Simulation summary

With DFT-r2SCAN, we obtain for the yttrium aluminum germanide Y₂AlGe₂ (Immm) a volume of 21.3 Å³ per atom.